Computed values

r2SCAN+U shifted to the HSE06 gap predicts that NiTeO$_3$ (space group Pnma, #62) has a n(0) of 2.24, a high-frequency dielectric constant ε$_∞$ of 5.04, a refractive index at 589 nm of 2.32, a long-wavelength birefringence of 0.125, a birefringence at 589 nm of 0.134 and a V$_d$ of 23.
r2SCAN+rVV10 shifted to the HSE06 gap gives Hg$_3$H$_2$As$_2$O$_8$ (space group C2/c, #15) a n(0) of 2.04, a high-frequency dielectric constant ε$_∞$ of 4.17, a refractive index at 589 nm of 2.12, a long-wavelength birefringence of 0.294, a birefringence at 589 nm of 0.351 and a V$_d$ of 18.